DFT results

FeOCl-type ZrNI, 2D sheet, 2 layers / PBE+D3(BJ) / directionally averaged hole effective mass (harmonic mean): 0.294 m_e
MgZn2-type ZrRe$_{2}$(10$\bar{1}$0) surface, 4.6 Å film / PET-MAD-S 1.6 (machine-learned potential) / specific surface energy: 3.03 J/m²
trigonal SnSi$_{7}$ [P3m1, No. 156], $\mathrm{Mg_{Si}}$ (site 1 of 7), 1 in 28 / DFT (PBE) / electronic DOS in a window of about ±0.4 eV centered on the Fermi energy: 0.160 states/eV per atom
orthorhombic PtNiGeSi [Pmn2$_{1}$, No. 31] / MACE-MPA-0 (machine-learned potential) / average volume per atom: 14.5 Å^3/atom